DFT results

Within MS-PBEl, the (10-10) surface of Mg6PtAg2 (space group P-3m1) (4.1 Å film) (remark: doubtful) is found to have a density of states within about 0.2 eV of the Fermi level of 0.368 states/eV per atom.

Pb2CdSeTe2 (space group Imm2) was studied in DFT-LDA, where its density of states within about 0.2 eV of the Fermi level equals 0.146 states/eV per atom.

A (110) film of TaNiGa (approximately 12 Å thick, with Sn on the outermost Ga sites) was studied in HISS+SOC, where its density of states within about 0.2 eV of the Fermi level equals 0.495 states/eV per atom.

A (100) film of Ta4W (~7 Å slab cut parallel to {210} of the cubic parent structure, with V occupying the outermost Ta sites) was studied in HSE06 hybrid DFT, where its density of states within about 0.2 eV of the Fermi level equals 0.783 states/eV per atom.

Within rMS-RPBEl, a (1 1 0)-oriented cubic Li2MgIn surface (space group Fm-3m, no. 225) (d_slab = 14.1 Å) is found to have a density of states within about 0.2 eV of the Fermi level of 0.400 states/eV per atom.

Within HISS+SOC, a (1 1 0)-oriented cubic IrRhIn2 surface (space group Fm-3m, no. 225) (d_slab = 4.5 Å) (remark: doubtful) is found to have a density of states within about 0.2 eV of the Fermi level of 0.509 states/eV per atom.

a (1 0 0)-oriented orthorhombic Fe3Al2B2 surface (space group Cmmm, no. 65) (d_slab = 7.2 Å) was studied in HSE06 hybrid DFT, where its density of states within about 0.2 eV of the Fermi level equals 0.227 states/eV per atom, its spin polarisation near the Fermi level equals -2.37 % and its largest spin moment on one atom equals 2.897 μB.

Within r²SCAN+D3(BJ)-ATM, the (110) surface of BaIrIn2 (space group Cmcm) (8.2 Å film) is found to have a density of states within about 0.2 eV of the Fermi level of 0.724 states/eV per atom.

Within r²SCAN+rVV10, a (1 1 0)-oriented tetragonal Ti2CoPd surface (space group P4/mmm, no. 123) (d_slab = 5.9 Å) (remark: doubtful) is found to have a density of states within about 0.2 eV of the Fermi level of 0.807 states/eV per atom, a spin polarisation near the Fermi level of 12.75 % and a largest spin moment on one atom of 1.409 μB.

a (11-20)-oriented trigonal SrRh2O6 surface (space group P-31m, no. 162) (d_slab = 10.4 Å) was studied in GGA-PBEsol, where its density of states within about 0.2 eV of the Fermi level equals 0.597 states/eV per atom, its spin polarisation near the Fermi level equals -13.14 % and its largest spin moment on one atom equals 0.166 μB.

HfZr2N (space group R-3m) was studied in r2SCAN meta-GGA, where its density of states within about 0.2 eV of the Fermi level equals 0.893 states/eV per atom and its mean Fermi velocity equals 3.139 10⁵ m/s.

Within r2SCAN meta-GGA, the (100) surface of TiTa2W2Mo4 (space group C2/m) (19.2 Å film) is found to have a density of states within about 0.2 eV of the Fermi level of 0.640 states/eV per atom.

Within HSE06 hybrid DFT, a (1 0 0)-oriented tetragonal MnCoGa surface (space group I4mm, no. 107) (d_slab = 7.4 Å) is found to have a density of states within about 0.2 eV of the Fermi level of 0.234 states/eV per atom, a spin polarisation near the Fermi level of 12.07 % and a largest spin moment on one atom of 4.176 μB.

a (0 1 0)-oriented orthorhombic BaRu2Ge2 surface (space group Fddd, no. 70) (d_slab = 15.7 Å) was studied in HSE06 hybrid DFT, where its density of states within about 0.2 eV of the Fermi level equals 0.342 states/eV per atom.

Within vdW-DF2, a (1 1 0)-oriented tetragonal V5MoFe4 surface (space group P4/mmm, no. 123) (d_slab = 8.2 Å) (remark: doubtful) is found to have a density of states within about 0.2 eV of the Fermi level of 1.274 states/eV per atom, a spin polarisation near the Fermi level of 6.63 % and a largest spin moment on one atom of 1.448 μB.

Within GGA-PBEsol, orthorhombic HfTiNbSi6 (space group Imm2, no. 44) is found to have a density of states within about 0.2 eV of the Fermi level of 0.567 states/eV per atom.

A (010) film of Ba5ZnIn2 (thickness: approx. 7 Å, indexing: ordered cell, substitution: La for outermost Ba) was studied in DFT-LDA, where its density of states within about 0.2 eV of the Fermi level equals 1.442 states/eV per atom.

hexagonal NbMoN2 (space group P63/mmc, no. 194) was studied in r2SCAN meta-GGA, where its density of states within about 0.2 eV of the Fermi level equals 0.266 states/eV per atom.

a (0 1 0)-oriented monoclinic Pd5Au surface (space group C2/m, no. 12) (d_slab = 16.6 Å) was studied in mBEEF (remark: doubtful), where its density of states within about 0.2 eV of the Fermi level equals 1.774 states/eV per atom.

Within r2SCAN meta-GGA, a (1 0 0)-oriented orthorhombic MoRuAl4 surface (space group Cmmm, no. 65) (d_slab = 9.0 Å) is found to have a density of states within about 0.2 eV of the Fermi level of 0.819 states/eV per atom.

a (0 0 1)-oriented cubic V4SbSe8 surface (space group F-43m, no. 216) (d_slab = 5.1 Å) was studied in optPBE-vdW, where its density of states within about 0.2 eV of the Fermi level equals 0.509 states/eV per atom, its spin polarisation near the Fermi level equals 82.20 % and its largest spin moment on one atom equals 1.802 μB.

A sheet of TaSn3S6Se2 (space group Pm) (1 layer) was studied in r²SCAN-L, where its density of states within about 0.2 eV of the Fermi level equals 0.152 states/eV per atom.

Within HSE06 hybrid DFT, Sc2Pt4AlGe (space group Amm2) is found to have a density of states within about 0.2 eV of the Fermi level of 0.212 states/eV per atom.

Within HSE06 hybrid DFT, a (1 1 0)-oriented orthorhombic Y2InN surface (space group Cmcm, no. 63) (d_slab = 10.3 Å) is found to have a density of states within about 0.2 eV of the Fermi level of 0.513 states/eV per atom.

Within HISS, a (0 0 1)-oriented monoclinic Y3Sc2 surface (space group C2/c, no. 15) (d_slab = 4.1 Å) is found to have a density of states within about 0.2 eV of the Fermi level of 1.115 states/eV per atom.

Within GGA-PBEsol, orthorhombic Ru2AgCu3 (space group Amm2, no. 38) is found to have a density of states within about 0.2 eV of the Fermi level of 1.152 states/eV per atom.

A (010) film of Ba4Ag2N (thickness: approx. 12 Å, indexing: ordered cell, substitution: Sr for outermost Ba) was studied in GGA-PBEsol, where its density of states within about 0.2 eV of the Fermi level equals 0.834 states/eV per atom.

cubic RhCoZnAl (space group F-43m, no. 216) was studied in GGA-PBEsol, where its density of states within about 0.2 eV of the Fermi level equals 0.462 states/eV per atom, its mean Fermi velocity equals 4.749 10⁵ m/s, its shear modulus (Hill average) equals 97.27 GPa, its Young's modulus (Hill average) equals 250.8 GPa, its elastic constant C11 equals 289.4 GPa and its elastic constant C12 equals 152.4 GPa.

Within HSE06 hybrid DFT, the (110) surface of TiW3 (space group Fm-3m) (6.7 Å film) is found to have a density of states within about 0.2 eV of the Fermi level of 0.771 states/eV per atom.

Within r2SCAN meta-GGA, the (11-20) surface of TiSe (space group P-6m2) (8.4 Å film) is found to have a density of states within about 0.2 eV of the Fermi level of 0.608 states/eV per atom.

a (0 1 0)-oriented orthorhombic BaPd2Al surface (space group Pmmn, no. 59) (d_slab = 10.4 Å) was studied in GGA-PBEsol, where its density of states within about 0.2 eV of the Fermi level equals 0.531 states/eV per atom.

Within GGA-PBEsol, a (1 0 0)-oriented monoclinic MgAg8Sn2 surface (space group C2/m, no. 12) (d_slab = 14.6 Å) is found to have a density of states within about 0.2 eV of the Fermi level of 0.287 states/eV per atom.